Computed values

[r2SCAN] Sc₄Ir₃Pt (R3̄m): real part of the dielectric function at 633 nm = -7.3, imaginary part of the dielectric constant at a wavelength of 633 nm = 10
[r2SCAN] La₄ScAg (P4/mmm): width of the hyperbolic region = 0.00 eV, average interband ε₂ between 800 and 2500 nm = 41
[r2SCAN] Zr₃NbPd₂ (P4/mmm): magnetization = 0.045 T, spin polarization P at the Fermi energy = 9 %
[r2SCAN] Ti₃Sb₂(PO₄)₆ (R3): mean Bader basin volume V_Bader of Ti = 7.1 Å3, mean Bader basin volume V_Bader of Sb = 20.6 Å3, mean Bader basin volume V_Bader of P = 2.8 Å3, mean Bader basin volume V_Bader of O = 15.9 Å3
[r2SCAN] γ-eucryptite (LiAlSiO₄) (Pc): VB1–VB2 splitting = 0.00 eV
[r2SCAN shifted to the HSE06 gap] potassium dimolybdate (K₂Mo₂O₇) (C2/m): principal refractive index at 589 nm (17° from a) = 1.70, refractive index nb at 589 nm = 1.81, refractive index at 28° from [001] at a wavelength of 589 nm = 1.82
[r2SCAN+U+rVV10] Sr₂CrBr₆ (P2₁/c): first-neighbor distance r(Cr–Br) = 2.54 Å, first-neighbor distance r(Sr–Br) = 3.09 Å
[r2SCAN+rVV10] Rb2Pt3USe6 (Fmmm): bulk modulus B = 28 GPa